First-principles data

SrNiRuSiGe (#20)
functional: vdW-DF-cx
density of states within about 0.4 eV of the Fermi energy: 0.448 states/eV per atom

Pd6In3Hf2Ga (Cmmm)
functional: r2SCAN+SOC
density of states within about 0.4 eV of the Fermi energy: 0.344 states/eV per atom
mixing enthalpy with respect to P4/mmm Pd2InHf and P4/mmm Pd2InGa: -16.39 meV/atom

SrRhSn (#129)
functional: GGA-PBEsol
density of states within about 0.4 eV of the Fermi energy: 0.723 states/eV per atom

TiZn (#51), on the lattice of TiAl
functional: DFT-LDA
density of states within about 0.4 eV of the Fermi energy: 1.025 states/eV per atom